Computed values

[PBEsol, harmonic] hexagonal RbCdP in P6̄m2, element: Rb: one-dimensional root mean square displacement of rubidium atoms at 298 K (PBEsol) = 0.150 Å